First-principles data

Within r²SCAN+rVV10, Ir3Rh2AgSb4Te8 [P-3, no. 147] is found to have a formation enthalpy of -0.38 eV per atom.
Within r²SCAN+U, NbLi3O4 [I-42m, no. 121] is found to have a formation enthalpy of -2.65 eV per atom.
Within r2SCAN meta-GGA, Cu6HfTaTe7I [R3m] is found to have a formation enthalpy of -0.39 eV per atom.
Hf5Al6C9 [P-3m1] was studied in r2SCAN meta-GGA, where its formation enthalpy equals -0.65 eV per atom.
Within HSE06 hybrid DFT, AlCuAs4 [Pc, no. 7] is found to have a formation enthalpy of -0.20 eV per atom.
hexagonal Sb2Te [P-3m1] was studied in r²SCAN+D4, where its formation enthalpy equals -0.06 eV per atom.
Zn3SeS2 [Imm2, no. 44] was studied in r2SCAN meta-GGA, where its formation enthalpy equals -0.93 eV per atom.
Zn2CdMgAs4 [P21, no. 4] was studied in r2SCAN meta-GGA, where its formation enthalpy equals -0.26 eV per atom.
Within r2SCAN meta-GGA, W3Hf [Immm, no. 71] is found to have a formation enthalpy of 0.05 eV per atom.
Within r2SCAN meta-GGA, LiScIrH6 [F-43m] is found to have a formation enthalpy of -0.51 eV per atom.
Within r2SCAN meta-GGA, AlSi2C2N [P63mc, no. 186] is found to have a formation enthalpy of -0.71 eV per atom.
Within HSE06 hybrid DFT, TiPbO3 [Cmcm, no. 63] is found to have a formation enthalpy of -2.34 eV per atom. When TiPbO3 (macedonite, P4mm) is measured, the formation enthalpy is -1198.7 kJ/mol (298.15 K).
Ti5MoB4C2N2 [R-3m] was studied in r2SCAN meta-GGA, where its formation enthalpy equals -1.16 eV per atom.
Within HSE06 hybrid DFT, LiGaGe2N4 [Pmn21] is found to have a formation enthalpy of -0.42 eV per atom.
CdCsSb [P4/nmm, no. 129] was studied in r²SCAN+rVV10, where its formation enthalpy equals -0.54 eV per atom.
Ti2KSbO6 [Pma2, no. 28] was studied in r2SCAN meta-GGA, where its formation enthalpy equals -2.64 eV per atom.
1T-PdS2 [P-3m1, no. 164] was studied in r2SCAN meta-GGA, where its formation enthalpy equals -0.23 eV per atom. In the lab, PdS2 (Pbca) shows a formation enthalpy of -0.27 eV/atom (298 K).
Sc3Zr5N [P3m1] was studied in r2SCAN meta-GGA, where its formation enthalpy equals -0.43 eV per atom.
CdZnAs2 [Pca21] was studied in r2SCAN meta-GGA, where its formation enthalpy equals -0.16 eV per atom.
HfZnCu2Te4 [P-42m, no. 111] was studied in HSE06 hybrid DFT, where its formation enthalpy equals -0.60 eV per atom.
AlSi2Se6 [I-42d, no. 122] was studied in r²SCAN+rVV10, where its formation enthalpy equals -0.52 eV per atom.
GeB2O5 [C2, no. 5] was studied in r2SCAN meta-GGA, where its formation enthalpy equals -2.19 eV per atom.
GeSbTe [P-3m1, no. 164] was studied in r²SCAN+rVV10, where its formation enthalpy equals -0.02 eV per atom.
La4NdRu4As2P2O6 [I4mm] was studied in r2SCAN meta-GGA, where its formation enthalpy equals -2.35 eV per atom.